{"formula": "gas-phase proton-transfer reaction Ta(CH3)(OH)2Cl2 + H2O → Ta(OH)3Cl2 + CH4", "xc": "transition-state theory with Eckart tunneling on r²SCAN-D4//ωB97X-D3(BJ)", "remark": "the same calculation in ωB97M-V missed its lab check on rates", "log10 of the rate constant in cm³ molecule⁻¹ s⁻¹ (100 °C, high-pressure limit)": -14.6, "log10 of the rate constant in cm³ molecule⁻¹ s⁻¹ (200 °C, high-pressure limit)": -14.4, "log10 of the rate constant in cm³ molecule⁻¹ s⁻¹ (300 °C, high-pressure limit)": -14.3, "log10 of the rate constant in cm³ molecule⁻¹ s⁻¹ (400 °C, high-pressure limit)": -14.1}
{"formula": "a shorted capacitor of wurtzite Al0.67Sc0.33N (0001) between Mo(110) electrodes", "case": "8 cation planes thick, ordered alloy with zigzag chains of the rarer cation, bcc Mo strained to fit the film, abrupt single-domain model, with Al in place of all the outermost cations at its top interface, polarized away from the top interface", "xc": "r²SCAN+rVV10", "remark": "not checked against measurements", "out-of-plane polarization in the film's middle as a share of the bulk's [%]": 103}